DFT results

At the r²SCAN level, α-VIr (Cmmm) shows a spin moment of V of 0.31 μB. At the r²SCAN+D3 level, A15 GaV3 (Pm-3n) shows a spin moment of V of 1.10 μB.